Simulation summary

O interstitial in 3:1:1 (In:Ga:Zn) amorphous In-Ga-Zn oxide (mean over 3 sites with 3 In around the defect's anion, Fermi level at the conduction band minimum, against ½O2) was studied in HSE06 hybrid DFT (remark: a learned potential made the glass; not checked against measurements, and a related check on crystals missed), where its formation energy at charge -2 equals -0.47 eV.
Within GGA-PBEsol, rutile TiO2 with 1 La for Ti and 1 interstitial Li in 8 formula units (lowest arrangement found, stress-free, space group P1, the ideal rutile cell's axes a ≤ b, single domain at 0 K and fixed strain) (remark: the same calculation in r2SCAN+rVV10 missed its lab check; the rutile cell is partly reconstructed; the cell is polar, so this may be a frozen ferroelectric's response; undoped rutile TiO2 comes out much too soft) is found to have a static relative permittivity ε_r (lowest principal value) of 15.0, a principal static dielectric constant ε_2 (ε_1 ≤ ε_2 ≤ ε_3) of 41.1 and a highest principal value of the static permittivity tensor of 53.2.
Within scalar-relativistic Hartree-Fock, a single gas-phase pair of neutral N and Se atoms (ΔE = E_pair − ΣE_atom, lowest electronic state identified) (remark: not checked against measurements) is found to have an interaction energy at a separation of 1.5 Å of 0.439 eV.
a near-interface Si DB (back bonds to 2 Si + 1 O) in HfO2/SiO2/Si(001) model 2 (0.5 Å into the Si from interface 4, the lower (001) face of Si against SiO2, total charge 0, reaction: Si• + H2 → Si-H + H) was studied in HSE06 hybrid DFT (remark: one path at one site in one model; the released atom ends up bonded, not free; this method missed its lab check), where its barrier for the forward reaction equals 0.94 eV, its reverse energy barrier equals 1.19 eV and its reaction energy (negative = exothermic) equals -0.25 eV.
Within rev-vdW-DF2 with HSE06 band edges, a substitutional Er impurity at the Zr site (Er_Zr) in polar orthorhombic zirconium oxide (μ_i = μ_i(pure element) for every species) (remark: the guest's 4f shell is frozen; not checked against measurements) is found to have a formation energy with the Fermi level at midgap of 0.56 eV and a defect charge state q (E_F at midgap) of -1 e.
polar o-ZrO2 with 6.25% of the cations replaced by Ti ((111)-oriented film at +2% biaxial strain, single Zr30Ti2O64 special quasirandom structure) was studied in DFT-LDA (remark: not checked against measurements), where its calculated E_gap (counting any defect levels) equals 3.01 eV.
Within rev-vdW-DF2, the CH2C(O)O/Ir(211) adsorption system is found to have a net charge of the adsorbed species by Bader analysis of -0.70 e, a Δφ on adsorption at 1.09 nm² per adsorbate of -0.11 eV and a harmonic ν_max of the adsorbate of 3063 cm^-1.
Hf0.5Zr0.5O2 in the antipolar Pbca structure with a cation-site C doping level of 12.5% (zero external stress, random alloy modelled by one Hf14Zr14C4O64 SQS) was studied in HSE06 on r2SCAN+rVV10 geometries (remark: not checked against measurements), where its HOMO offset relative to the polar orthorhombic Pca2_1 phase, with levels aligned at the anions equals -0.02 eV and its conduction-band offset relative to the polar Pca21 phase (anion-aligned) equals -0.10 eV.
orthorhombic HgCa2 (No. 62) (r2SCAN-optimized geometry with lattice parameters b < a < c) was studied in HSE06 + Boltzmann transport with a constant mean free path (remark: the same calculation in r2SCAN missed its lab check; so anisotropic that a polycrystal's value can lie far from the mean), where its ordinary R_H at 295 K (H ∥ a, low-field limit, negative if electron-like) equals -6.81 ×10⁻¹⁰ m³/C, its ordinary Hall coefficient R_0 at 295 K in a weak field parallel to b (negative for electron-like carriers) equals -7.75 ×10⁻¹⁰ m³/C, its ordinary Hall coefficient R_0 in the low-field limit (T = 295 K, H ∥ c, negative for electrons) equals -6.61 ×10⁻¹⁰ m³/C and its direction-averaged ordinary low-field Hall coefficient R_H at 295 K (negative for electrons) equals -7.06 ×10⁻¹⁰ m³/C.
An O atom (bonded to 2 In and 1 Ga; 3.00 Å from the defect) at interstitial H (charge -1; as H on metal; nearest metals Zn at 1.6 Å, In at 2.5 Å, Zn at 2.7 Å, Zn at 3.0 Å and In at 3.1 Å) in amorphous InGaZnO4 of low density (4.75 g/cm³) was studied in HSE06 on r2SCAN geometries (remark: such values missed their lab check; a learned potential made the glass; usually not the lowest form at this charge; includes a lasting rearrangement of the glass), where its ¹⁷O NMR quadrupolar coupling parameter C_Q equals 5.58 MHz.
Within PBE0-D3(BJ), the gas-phase reaction AsF → As + F is found to have a BDE at 298 K of 405.1 kJ mol⁻¹ and a reaction entropy at 298 K and 1 bar of 96 J/(mol K).
the product adduct of the vapor-phase abstraction step MoCl5 + CH3 → MoCl4 + CH3Cl (on the triplet surface) was studied in r2SCAN-D4//ωB97X-D3(BJ) (remark: not checked against measurements), where its H(298 K) − ΣH(free reactants, 298 K) equals -164.4 kJ mol⁻¹.
the reaction CH3CH(CH3)OH* → CH3C(CH3)OH* + H* on Rh(111) was studied in optB88-vdW//rev-vdW-DF2 (remark: the same calculation in rev-vdW-DF2 missed its lab check), where its transition-state energy relative to the adsorbed reactant equals 0.88 eV and its E_a,app (from the gas-phase reactant) equals -0.02 eV.
An isolated 1.75 nm thick (0001) slab of hexagonal MoP (molybdenum monophosphide) (No. 187) (11 atomic layers, Mo-terminated on both sides, ordered N adlayer of 5.5 atoms/nm² on the top surface) was studied in r2SCAN meta-GGA, where its electronic density of states D(E_F) per atom of the conducting material equals 0.503 states/(eV atom).
Substitutional S on the Mo site at the 1/2⟨111⟩ 71° mixed dislocation in cubic Mo (molybdenum) (No. 229) (1/2⟨111⟩(110) slip system, dislocation line along ⟨111⟩, one defect every 8.1 Å along the dislocation) was studied in GGA-PBEsol, where its S nearest-neighbour distance in bulk equals 2.65 angstrom and its q_Löwdin(S), bulk equals -0.08 e.
Within r2SCAN-D4//ωB97X-D3(BJ), the gas-phase dissociative electron attachment e⁻ + GeMe(vinyl) → GeMe⁻ + C2H3 (remark: not checked against measurements) is found to have a thermochemical onset at 0 K of 2.03 eV.
Within binary-encounter-Bethe (BEB) theory on Hartree-Fock orbitals with an ωB97M-V threshold, gaseous nPrCOOH (name: butyric acid) (remark: not checked against measurements) is found to have a σ_ion (total, electron impact, 100 eV) of 12.1 Å², a σ_ion (total, electron impact, 200 eV) of 10.0 Å², a σ_ion (total, electron impact, 500 eV) of 6.08 Å² and a σ_ion (total, electron impact, 1000 eV) of 3.73 Å².
the reaction Ru(dmbd)* → Ru(CH3C(CH)C(CH2)CH3)* + H* on Ru(10-11) (dmbd: 2,3-dimethylbutadiene) was studied in rev-vdW-DF2 (remark: this method puts whole depositions too far uphill), where its Δ_rE for separately adsorbed species equals -0.38 eV.
Within B2GP-PLYP-D3(BJ)//ωB97X-D3(BJ), gaseous GaMe3(NH3) (name: amminetrimethylgallium) (remark: not checked against measurements; the ion is at best metastable; a dipole-bound anion wouldn't show in this basis) is found to have an adiabatic electron affinity for forming the anion as weakly bound fragments of -0.70 eV.
The reaction O-SiH(NMe2)2* + H2O + H2O → O-SiH(NMe2)(OH)* + HNMe2 + H2O (co-reactant's ligand exchange; following O-H* + SiH(NMe2)3 → O-SiH(NMe2)2* + HNMe2; the grafted Si is bonded to one O of the surface) on SiO2(101) surface (α-cristobalite) bearing 4.9 OH/nm² as single silanols (surface supercell of 1.63 nm²) was studied in ωB97M-V//r2SCAN+rVV10 (remark: r2SCAN+rVV10 missed its lab check on barriers), where its activation barrier relative to the adsorbed state equals 1.02 eV, its transition-state energy relative to the separated reactants equals -0.23 eV, its ΔE‡_rev (adsorbed products) equals 0.85 eV and its overall barrier height, largest energy difference between any state and a later, higher one, counting desorption equals 1.13 eV.
Ni(CH3N(CH3)CH2C(CH3)O) adspecies on the (111) surface of Ni/Si-terminated NiSi was studied in rev-vdW-DF2, where its smallest bond length between Ni of the adsorbate and Si of the surface equals 2.20 angstrom, its shortest bond between an Ni atom of the adsorbate and an Ni atom of the surface equals 2.70 angstrom, its smallest bond length between C of the adsorbate and Si of the surface equals 2.05 angstrom, its smallest bond length between O of the adsorbate and Si of the surface equals 1.68 angstrom, its longest C–C bond in the adsorbed species equals 1.56 angstrom and its d(C–O) in the adsorbate equals 1.44 angstrom.
gaseous RuOCl (name: chlorooxoruthenium) was studied in ωB97X-D3(BJ) (remark: a ground state's spin is unsure), where its ruthenium–oxygen distance equals 1.662 angstrom, its ruthenium–chlorine distance equals 2.226 angstrom and its chlorine–ruthenium–oxygen angle equals 125 °.
a single gas-phase pair of neutral Cl and Re atoms (energies in the center-of-mass system, collision at zero impact parameter, lowest state found) was studied in scalar-relativistic LDA (remark: not checked against measurements; lacks spin-orbit coupling, which matters here), where its minimum internuclear distance at a collision energy of 1 eV equals 1.671 angstrom, its minimum internuclear distance at a collision energy of 3 eV equals 1.617 angstrom, its minimum internuclear distance at a collision energy of 10 eV equals 1.490 angstrom, its minimum internuclear distance at a collision energy of 30 eV equals 1.298 angstrom and its minimum internuclear distance at a collision energy of 100 eV equals 1.052 angstrom.
gaseous SiCl3(Me-amd) (name: trichloro(N,N'-dimethylacetamidinato)silane) was studied in ωB97X-D3(BJ), where its Hirshfeld charge on Si equals 0.35 e, its least positive chlorine partial atomic charge (Hirshfeld) equals -0.20 e, its most positive Cl net atomic charge by Hirshfeld partitioning equals -0.15 e and its Hirshfeld charge on the N,N'-dimethylacetamidinato ligand equals 0.15 e.